Formula & Space group & System & Theory & Remark & Result \\
\hline
4H-silicon carbide & - & silicon on the carbon site next to a hydrogen interstitial, polytype 4H, total charge Q = -1, local symmetry Cs & HSE06 at r2SCAN's lattice & - & smallest bond length r(H–Si) at the defect centre 1.565 Å \\
tantalum cluster containing 5 atoms, supported on copper(100) & - & minimum-energy surface-parallel geometry & r2SCAN+rVV10 & - & shortest intracluster Ta–Ta distance 2.50 Å; shortest interatomic distance to Cu in the surface 2.46 Å; net Bader charge of the cluster 1.75 e; sum of the Hirshfeld spin moments of the cluster atoms 1.4 μ_B; cluster–support adhesion energy, E_adh (gas-phase cluster fixed in the adsorbed geometry as reference, positive for binding) 14.24 eV \\
isolated system of one neutral iodine atom and one neutral xenon atom & - & lowest electronic state located, positive if the negative end points away from Xe & scalar-relativistic r2SCAN & - & μ(R = 2.4 Å) 2.20 D; μ(R = 2.6 Å) 2.30 D; μ(R = 2.8 Å) 2.21 D; μ(R = 3 Å) 2.00 D; μ(R = 3.25 Å) 1.62 D; μ(R = 3.5 Å) 1.21 D \\
hydroxylated monoclinic ZrO2(-111), with 4.5 bridging OH per nm² & - & reaction O-H* + Hf(NMe2)4 → O-Hf(NMe2)3* + HNMe2 (Hf(NMe2)4 = tetrakis(dimethylamido)hafnium) at a full inhibitor layer of bis(dimethylamino)dimethylsilane (bound by SiMe2(NMe2)2 + H* → SiC4H12N* + C2H7N; 2.3 per nm²), 1.33 nm² cell & rev-vdW-DF2//r2SCAN+rVV10 & not checked against measurements; from a constrained structure, not a true saddle; the reference layer relaxed to a lower form & apparent barrier (transition state vs. separated reactants) 5.15 eV; barrier height measured from the adsorbed state 5.63 eV; shift of the transition-state energy by the inhibitor, inhibited less uninhibited surface, each at its best site 7.04 eV \\
single Ta atom on freestanding pristine monolayer 1T-PtS2 & - & - & RPBE on r2SCAN+rVV10 geometries & not checked against measurements & energy barrier for passing through the monolayer from the landing site 2.65 eV \\
non-crystalline In–Ga–Zn oxide with [In]:[Ga]:[Zn] = 1:4:1 & - & O atom (neighbours Ga at 1.82 Å (which has 4 O), Ga at 1.85 Å (4 O), Zn at 1.90 Å (3 O); 2.76 Å from the defect) at an O vacancy holding two H (charge +1; as H2; the missing O was bonded to 1 In and 2 Ga; nearest metals Ga at 2.1 Å, In at 2.5 Å, Ga at 2.6 Å, Ga at 2.9 Å and Ga at 3.4 Å) & LAK on r2SCAN geometries & a learned potential made the glass; this form is never the stable one in HSE06 & l = 0 component of the spin population in the atom's PAW augmentation sphere 0.003 electrons; p component of the local spin magnetization in the PAW sphere 0.046 electrons \\
the reaction Ta(CH3)2Cl* → Ta(CH3)Cl* + CH3* on Al-terminated Al3Ta(110) & - & - & optB88-vdW//rev-vdW-DF2 & this method puts whole depositions too far uphill & energy of reaction with all species adsorbed separately 0.03 eV \\
cobalt monosilicide (CoSi) & P213, no. 198 & freestanding 2.41-nm-thick (100)-oriented thin film, 44-atomic-layer slab, Co/Si termination on both sides, each cleaved 0.87 Å above the next Co/Si layer, in-plane current along the more conductive <100> direction at 300 K, from atomic-sphere projections & r²SCAN & magnetic here, unlike the bulk, perhaps spuriously; functionals differ widely on its moments & fraction of the ballistic conductance carried by layer 13 from the top (Co) 2.2 %; fraction of the ballistic conductance carried by layer 14 from the top (Si) 0.1 %; fraction of the ballistic conductance carried by layer 15 from the top (Si) 0.1 %; fraction of the ballistic conductance carried by layer 16 from the top (Co) 2.2 %; fraction of the ballistic conductance carried by layer 17 from the top (Co) 2.1 %; fraction of the ballistic conductance carried by layer 18 from the top (Si) 0.1 % \\
gas-phase dissociative ionization e⁻ + GaH2(OiPr) → GaH2⁺ + OiPr + 2 e⁻ & - & - & CCSD(T)//ωB97X-D3(BJ) & not checked against measurements & Eth (thermochemical, 0 K) 11.23 eV \\
reaction of H3PO4 with GeF3–OGe(OH)3 (model compound for GeO2) that cleaves the Ge–O linkage in aqueous solution & - & with 3 extra explicit water molecules and 1 M etchant, via an associative route other than the lowest route identified & ωB97M-V/C-PCM//B3LYP-D4 & this method missed its lab check; rough, as a constrained structure stands in for a saddle & Gibbs energy of activation at 25 °C taken as the largest increase from the reactants or any preceding minimum 57.7 kJ/mol \\
Al(CH3)3 adsorbed on the Al/Co-terminated (110) surface of CoAl precovered with Al at 14.3 nm⁻² & - & lateral cell area: 0.91 nm² & optB88-vdW//rev-vdW-DF2 & the same calculation in rev-vdW-DF2 missed its lab check on clean surfaces; an adsorbed state may be short-lived; it may split as it lands & energy of adsorption (negative = exothermic) -1.33 eV; coverage-induced change in adsorption energy from the clean surface (positive if weaker) -0.12 eV \\
IGZO (InGaZnO4) & P2/m, no. 10 & hafnium substituting for indium next to a zinc vacancy defect, Ga and Zn ordered in rows, charge 0, spin 1/2, on the In site with 6 O at a mean 2.19 Å, about C1 symmetry, nucleus: Zn with 4 O at 1.97 to 1.99 Å, 1.99 Å from the atom with the most spin & HSE & this charge is never the stable one; the isotropic part lacks core polarization & principal component of A(⁶⁷Zn) with the smallest absolute value -14.4 MHz; middle ⁶⁷Zn A-tensor principal value (ordered by magnitude) -14.6 MHz; principal component of A(⁶⁷Zn) with the largest absolute value -17.9 MHz \\